1. substitutional Se at one S site next to a vacant S site in the same S plane of freestanding single-layer 2H-MoS2: HSE06 (remark: not checked against measurements) binding energy of the complex (neutral defects, > 0 is attractive) 0.01 eV